Calculated properties

Crystal	Space group	System	Functional	Result
CuAsTe	P-3m1	-	optPBE-vdW	density of states N(E) averaged over approximately EF ± 0.2 eV 0.355 states/eV per atom
BaPtZnIn	R3m	+1.5% axial strain in the [0001] direction	PBEsol	density of states N(E) averaged over approximately EF ± 0.2 eV 0.488 states/eV per atom; ⟨vF⟩ 4.824 10⁵ m/s; strain energy per atom 0.760 meV/atom; uniaxial stress σ (positive in tension) 0.747 GPa